Simulation summary

Q: What does r2SCAN meta-GGA give for La3AuGeS7 (space group P63)?
A: The energy offset between the first and second valence bands is 0.00 eV.

Q: What does r²SCAN+rVV10 give for rhombohedral Cs₃Ag₃Bi₂ (space group No. 166)?
A: The energy offset between the first and second valence bands is 0.16 eV.

Q: What does r2SCAN meta-GGA give for β-LaS₂?
A: The energy offset between the first and second valence bands is 0.00 eV.

Task: estimate the r²SCAN+rVV10 result for monoclinic C₄HN₇O₃ (space group No. 14).
Answer: energy offset between the first and second valence bands 0.00 eV

Task: estimate the r2SCAN meta-GGA result for tetragonal AgSbF₆ (space group No. 132).
Answer: energy offset between the first and second valence bands 0.00 eV

Q: What does r2SCAN meta-GGA give for tetragonal BaCu₂S₂ (space group No. 139)?
A: The energy offset between the first and second valence bands is 0.00 eV.

Q: What does r²SCAN+rVV10 give for C9H11AlO2Se (space group P-1)?
A: The energy offset between the first and second valence bands is 0.15 eV.

Task: estimate the r2SCAN meta-GGA result for cubic Li₁₀B₁₄O₂₅Br₂ (space group No. 196).
Answer: energy offset between the first and second valence bands 0.00 eV

Task: estimate the r²SCAN+U result for tetragonal CoGaWO₆ (space group No. 102).
Answer: energy offset between the first and second valence bands 0.00 eV

Task: estimate the r2SCAN meta-GGA result for monoclinic Na₂Cd₂O₃ (space group No. 14).
Answer: energy offset between the first and second valence bands 0.37 eV

Task: estimate the r2SCAN meta-GGA result for orthorhombic Ba₅Sb₂O₁₀ (space group No. 36).
Answer: energy offset between the first and second valence bands 0.00 eV

Task: estimate the r²SCAN+rVV10 result for monoclinic C₁₄H₁₁Cl₂N (space group No. 4).
Answer: energy offset between the first and second valence bands 0.00 eV

Task: estimate the r2SCAN meta-GGA result for tetragonal Zr₂Pd₂InSb (space group No. 122).
Answer: energy offset between the first and second valence bands 0.00 eV

Task: estimate the r2SCAN meta-GGA result for monoclinic Ag₂PbTiF₈ (space group No. 10).
Answer: energy offset between the first and second valence bands 0.22 eV

Q: What does r²SCAN+rVV10 give for monoclinic Tl₃In₂Br₅ (space group No. 12)?
A: The energy offset between the first and second valence bands is 0.89 eV.

Q: What does r2SCAN meta-GGA give for tetragonal Li₄CaN₂ (space group No. 141)?
A: The energy offset between the first and second valence bands is 0.09 eV.